Computed values

Within r²SCAN, Co5FeS8 (space group F-43m) is found to have an electric field gradient (EFG) Vzz at iron nuclei of 12.9 ×10²¹ V/m² and an EFG asymmetry parameter η at the Fe site of 0.00. Within r²SCAN, tetragonal CaMg₂In₉ (space group No. 123) is found to have an electric field gradient (EFG) Vzz at calcium nuclei of 0.26 ×10²¹ V/m², an EFG asymmetry parameter η at the Ca site of 0.00, a magnitude of the Ca quadrupole coupling constant of 0.259 MHz, a frequency of the uppermost Ca NQR line of 0.055 MHz and an electric field gradient (EFG) Vzz at magnesium nuclei of -0.03 ×10²¹ V/m². monoclinic Ba₈RhIn₂ (space group No. 12) was studied in r²SCAN, where its electric field gradient (EFG) Vzz at rhodium nuclei equals -7.69 ×10²¹ V/m², its EFG asymmetry parameter η at the Rh site equals 0.63, its electric field gradient (EFG) Vzz at indium nuclei equals 4.54 ×10²¹ V/m², its EFG asymmetry parameter η at the In site equals 0.78, its magnitude of the In quadrupole coupling constant equals 84.7 MHz and its frequency of the uppermost In NQR line equals 13.4 MHz. Within r²SCAN, monoclinic Ca₄Rh₂Zn₃ (space group No. 12) is found to have an electric field gradient (EFG) Vzz at rhodium nuclei of 8.16 ×10²¹ V/m² and an EFG asymmetry parameter η at the Rh site of 0.68. Within r²SCAN, orthorhombic YCu₅In₇ (space group No. 44) is found to have an electric field gradient (EFG) Vzz at yttrium nuclei of -0.64 ×10²¹ V/m² and an EFG asymmetry parameter η at the Y site of 0.95. Within r²SCAN, monoclinic La₂Pt₆Sb (space group No. 12) is found to have an electric field gradient (EFG) Vzz at lanthanum nuclei of 3.56 ×10²¹ V/m², an EFG asymmetry parameter η at the La site of 0.45, a magnitude of the La quadrupole coupling constant of 17.7 MHz, a frequency of the uppermost La NQR line of 3.72 MHz, an electric field gradient (EFG) Vzz at antimony nuclei of 3.48 ×10²¹ V/m² and an EFG asymmetry parameter η at the Sb site of 0.61. ZrTiSi2 (space group Pmn21) was studied in r²SCAN, where its electric field gradient (EFG) Vzz at zirconium nuclei equals -2.60 ×10²¹ V/m², its EFG asymmetry parameter η at the Zr site equals 0.65, its magnitude of the Zr quadrupole coupling constant equals 11.1 MHz, its frequency of the uppermost Zr NQR line equals 3.11 MHz, its electric field gradient (EFG) Vzz at titanium nuclei equals -1.24 ×10²¹ V/m² and its EFG asymmetry parameter η at the Ti site equals 0.16. Within r²SCAN, orthorhombic La₄CuN₂ (space group No. 63) is found to have an electric field gradient (EFG) Vzz at copper nuclei of 5.81 ×10²¹ V/m², an EFG asymmetry parameter η at the Cu site of 0.80, a magnitude of the Cu quadrupole coupling constant of 30.9 MHz, a frequency of the uppermost Cu NQR line of 17.0 MHz, an electric field gradient (EFG) Vzz at nitrogen nuclei of 1.17 ×10²¹ V/m² and an EFG asymmetry parameter η at the N site of 0.22. monoclinic C₃H₅NO₃ (space group No. 14) was studied in r²SCAN+rVV10, where its electric field gradient (EFG) Vzz at nitrogen nuclei equals -6.77 ×10²¹ V/m², its EFG asymmetry parameter η at the N site equals 0.35, its magnitude of the N quadrupole coupling constant equals 3.35 MHz and its frequency of the uppermost N NQR line equals 2.80 MHz. Within r²SCAN, orthorhombic MnScAlS₄ (space group No. 74) is found to have an electric field gradient (EFG) Vzz at manganese nuclei of 1.78 ×10²¹ V/m², an EFG asymmetry parameter η at the Mn site of 0.53, a magnitude of the Mn quadrupole coupling constant of 14.2 MHz, a frequency of the uppermost Mn NQR line of 4.06 MHz, an electric field gradient (EFG) Vzz at scandium nuclei of 1.44 ×10²¹ V/m² and an EFG asymmetry parameter η at the Sc site of 0.46. monoclinic CsCrP₂Se₄S₃ (space group No. 5) was studied in r²SCAN+rVV10, where its electric field gradient (EFG) Vzz at cesium nuclei equals 6.26 ×10²¹ V/m², its EFG asymmetry parameter η at the Cs site equals 0.68, its magnitude of the Cs quadrupole coupling constant equals 0.519 MHz, its frequency of the uppermost Cs NQR line equals 0.106 MHz, its electric field gradient (EFG) Vzz at chromium nuclei equals 0.22 ×10²¹ V/m² and its EFG asymmetry parameter η at the Cr site equals 0.92. ZnAl2SiO6 (space group C2/c) was studied in r²SCAN, where its electric field gradient (EFG) Vzz at zinc nuclei equals -6.57 ×10²¹ V/m², its EFG asymmetry parameter η at the Zn site equals 0.25, its magnitude of the Zn quadrupole coupling constant equals 19.4 MHz, its frequency of the uppermost Zn NQR line equals 5.75 MHz, its electric field gradient (EFG) Vzz at aluminum nuclei equals 2.54 ×10²¹ V/m² and its EFG asymmetry parameter η at the Al site equals 0.41. Within r²SCAN, hexagonal Hf₃RhPd₂Al₃ (space group No. 189) is found to have an electric field gradient (EFG) Vzz at hafnium nuclei of 5.62 ×10²¹ V/m², an EFG asymmetry parameter η at the Hf site of 0.28, a magnitude of the Hf quadrupole coupling constant of 458 MHz, a frequency of the uppermost Hf NQR line of 97.4 MHz, an electric field gradient (EFG) Vzz at rhodium nuclei of 8.28 ×10²¹ V/m² and an EFG asymmetry parameter η at the Rh site of 0.00. PrNiGe (space group Pnma) was studied in r²SCAN, where its electric field gradient (EFG) Vzz at nickel nuclei equals -2.47 ×10²¹ V/m², its EFG asymmetry parameter η at the Ni site equals 0.89, its magnitude of the Ni quadrupole coupling constant equals 9.67 MHz, its frequency of the uppermost Ni NQR line equals 5.44 MHz, its electric field gradient (EFG) Vzz at germanium nuclei equals 4.47 ×10²¹ V/m² and its EFG asymmetry parameter η at the Ge site equals 0.37. Within r²SCAN+U, trigonal Tl₃Mn₂SnF₉ (space group No. 164) is found to have an electric field gradient (EFG) Vzz at manganese nuclei of 0.47 ×10²¹ V/m², an EFG asymmetry parameter η at the Mn site of 0.00, a magnitude of the Mn quadrupole coupling constant of 3.73 MHz, a frequency of the uppermost Mn NQR line of 1.12 MHz, an electric field gradient (EFG) Vzz at tin nuclei of -3.10 ×10²¹ V/m² and an EFG asymmetry parameter η at the Sn site of 0.00. monoclinic SrMoO₃(HAsO₄)·H₂O (space group No. 15) was studied in r²SCAN, where its electric field gradient (EFG) Vzz at strontium nuclei equals 3.41 ×10²¹ V/m², its EFG asymmetry parameter η at the Sr site equals 0.74, its magnitude of the Sr quadrupole coupling constant equals 25.1 MHz, its frequency of the uppermost Sr NQR line equals 4.00 MHz, its electric field gradient (EFG) Vzz at molybdenum nuclei equals 10.3 ×10²¹ V/m² and its EFG asymmetry parameter η at the Mo site equals 0.71. Y2Au4Ga3Ge (space group P-4m2) was studied in r²SCAN, where its electric field gradient (EFG) Vzz at yttrium nuclei equals 3.54 ×10²¹ V/m², its EFG asymmetry parameter η at the Y site equals 0.43, its electric field gradient (EFG) Vzz at germanium nuclei equals -4.31 ×10²¹ V/m², its EFG asymmetry parameter η at the Ge site equals 0.00, its magnitude of the Ge quadrupole coupling constant equals 20.4 MHz and its frequency of the uppermost Ge NQR line equals 3.40 MHz. tetragonal Sr₂FeSnO₆ (space group No. 123) was studied in r²SCAN+U, where its electric field gradient (EFG) Vzz at strontium nuclei equals 0.20 ×10²¹ V/m², its EFG asymmetry parameter η at the Sr site equals 0.00, its magnitude of the Sr quadrupole coupling constant equals 1.49 MHz, its frequency of the uppermost Sr NQR line equals 0.249 MHz, its electric field gradient (EFG) Vzz at iron nuclei equals -4.83 ×10²¹ V/m² and its EFG asymmetry parameter η at the Fe site equals 0.00. Within r²SCAN, monoclinic CaNi₃P₂ (space group No. 12) is found to have an electric field gradient (EFG) Vzz at calcium nuclei of -1.09 ×10²¹ V/m², an EFG asymmetry parameter η at the Ca site of 0.15, a magnitude of the Ca quadrupole coupling constant of 1.07 MHz and a frequency of the uppermost Ca NQR line of 0.229 MHz. Within r²SCAN+U+rVV10, trigonal TlBaCrCl₆ (space group No. 163) is found to have an electric field gradient (EFG) Vzz at chromium nuclei of -0.097 ×10²¹ V/m², an EFG asymmetry parameter η at the Cr site of 0.00, a magnitude of the Cr quadrupole coupling constant of 0.352 MHz, a frequency of the uppermost Cr NQR line of 0.176 MHz, an electric field gradient (EFG) Vzz at chlorine nuclei of 11.5 ×10²¹ V/m² and an EFG asymmetry parameter η at the Cl site of 0.34. monoclinic LiCr₂P₃O₁₀ (space group No. 11) was studied in r²SCAN+U, where its electric field gradient (EFG) Vzz at lithium nuclei equals -0.31 ×10²¹ V/m², its EFG asymmetry parameter η at the Li site equals 0.81, its magnitude of the Li quadrupole coupling constant equals 0.301 MHz, its frequency of the uppermost Li NQR line equals 0.166 MHz, its electric field gradient (EFG) Vzz at chromium nuclei equals -5.63 ×10²¹ V/m² and its EFG asymmetry parameter η at the Cr site equals 0.23. Nb2Fe3Ru (space group P63/mmc) was studied in r²SCAN, where its electric field gradient (EFG) Vzz at niobium nuclei equals 1.80 ×10²¹ V/m², its EFG asymmetry parameter η at the Nb site equals 0.00, its magnitude of the Nb quadrupole coupling constant equals 14.0 MHz, its frequency of the uppermost Nb NQR line equals 2.33 MHz, its electric field gradient (EFG) Vzz at iron nuclei equals 3.24 ×10²¹ V/m² and its EFG asymmetry parameter η at the Fe site equals 0.88. Within r²SCAN+U, monoclinic CaNiTi₂O₆ (space group No. 15) is found to have an electric field gradient (EFG) Vzz at calcium nuclei of -4.09 ×10²¹ V/m², an EFG asymmetry parameter η at the Ca site of 0.28, a magnitude of the Ca quadrupole coupling constant of 4.03 MHz, a frequency of the uppermost Ca NQR line of 0.857 MHz, an electric field gradient (EFG) Vzz at nickel nuclei of -2.22 ×10²¹ V/m² and an EFG asymmetry parameter η at the Ni site of 0.35. Within r²SCAN+rVV10, monoclinic Os₂OBr₈ (space group No. 12) is found to have an electric field gradient (EFG) Vzz at oxygen nuclei of -6.13 ×10²¹ V/m², an EFG asymmetry parameter η at the O site of 0.95, a magnitude of the O quadrupole coupling constant of 3.79 MHz and a frequency of the uppermost O NQR line of 1.01 MHz. rhombohedral Cs₂Rb₂HgSb₂ (space group No. 166) was studied in r²SCAN+rVV10, where its electric field gradient (EFG) Vzz at cesium nuclei equals 8.95 ×10²¹ V/m², its EFG asymmetry parameter η at the Cs site equals 0.00, its magnitude of the Cs quadrupole coupling constant equals 0.743 MHz, its frequency of the uppermost Cs NQR line equals 0.159 MHz, its electric field gradient (EFG) Vzz at rubidium nuclei equals 1.45 ×10²¹ V/m² and its EFG asymmetry parameter η at the Rb site equals 0.00. hexagonal CmPt₂Sn (space group No. 194) was studied in r²SCAN, where its electric field gradient (EFG) Vzz at tin nuclei equals 17.1 ×10²¹ V/m² and its EFG asymmetry parameter η at the Sn site equals 0.00. triclinic C₂₆H₂₈N₆O₄S₂ (space group No. 2) was studied in r²SCAN+rVV10, where its electric field gradient (EFG) Vzz at sulfur nuclei equals -19.8 ×10²¹ V/m², its EFG asymmetry parameter η at the S site equals 0.33, its magnitude of the S quadrupole coupling constant equals 33.3 MHz and its frequency of the uppermost S NQR line equals 17.0 MHz. Within r²SCAN+U, triclinic Cs₂RbV₃F₁₂ (space group No. 2) is found to have an electric field gradient (EFG) Vzz at cesium nuclei of -3.25 ×10²¹ V/m², an EFG asymmetry parameter η at the Cs site of 0.50, a magnitude of the Cs quadrupole coupling constant of 0.269 MHz, a frequency of the uppermost Cs NQR line of 0.056 MHz, an electric field gradient (EFG) Vzz at rubidium nuclei of -5.02 ×10²¹ V/m² and an EFG asymmetry parameter η at the Rb site of 0.11. Within r²SCAN, YRuGa2 (space group P21/m) is found to have an electric field gradient (EFG) Vzz at gallium nuclei of 6.72 ×10²¹ V/m², an EFG asymmetry parameter η at the Ga site of 0.95, a magnitude of the Ga quadrupole coupling constant of 27.8 MHz and a frequency of the uppermost Ga NQR line of 15.9 MHz. Within r²SCAN+U+rVV10, trigonal CsCaCrCl₆ (space group No. 149) is found to have an electric field gradient (EFG) Vzz at cesium nuclei of -6.84 ×10²¹ V/m², an EFG asymmetry parameter η at the Cs site of 0.00, a magnitude of the Cs quadrupole coupling constant of 0.567 MHz, a frequency of the uppermost Cs NQR line of 0.122 MHz, an electric field gradient (EFG) Vzz at calcium nuclei of 1.42 ×10²¹ V/m² and an EFG asymmetry parameter η at the Ca site of 0.00. Within r²SCAN+U, HgCr2O4 (space group Fd-3m) is found to have an electric field gradient (EFG) Vzz at mercury nuclei of 0.00 ×10²¹ V/m², an electric field gradient (EFG) Vzz at chromium nuclei of -2.74 ×10²¹ V/m², an EFG asymmetry parameter η at the Cr site of 0.00, a magnitude of the Cr quadrupole coupling constant of 9.95 MHz, a frequency of the uppermost Cr NQR line of 4.98 MHz and an electric field gradient (EFG) Vzz at oxygen nuclei of 2.30 ×10²¹ V/m². La3Ag2In4 (space group C2/m) was studied in r²SCAN, where its electric field gradient (EFG) Vzz at silver nuclei equals 14.9 ×10²¹ V/m² and its EFG asymmetry parameter η at the Ag site equals 0.09.